Computed values

Calculations on TaNbO5 (space group Pmc21) with r²SCAN yield a CBM effective mass of 0.78 m_0.